DFT results

orthorhombic Zn₂Cd₃Mg₇As₈ in Pmm2; DFT (r2SCAN); bulk modulus K: 54 GPa